Computed values

Q: What does GGA-PBEsol give for an O–vacancy defect pair (O_i–V_Al) in cubic Al-Li compound Al3Li (Pm-3m, #221) (remark: not checked against measurements; may not be converged with the cell's size)?
A: The formation energy relative to the most stable O site in the extreme Al-rich limit, where a native defect has zero formation energy is 0.93 eV, the formation energy relative to the most stable O site in the extreme Li-rich limit, where a native defect has zero formation energy is 0.82 eV and the ΔEf relative to the most stable O site (midpoint chemical potentials) is 0.87 eV.